Simulation summary

[DFT (PBEsol)] monoclinic AuNb2Ta2 (space group #12): longitudinal acoustic velocity (polycrystalline average) = 4.475 km/s, aggregate shear-wave velocity VS = 2.116 km/s, Debye temperature (elastic) = 273.1 K
[r2SCAN+D3(BJ)] trigonal Al4Ga4TeSe7 (space group #156), -1% uniaxial strain along [11-20]: atomic volume = 25 Å³/atom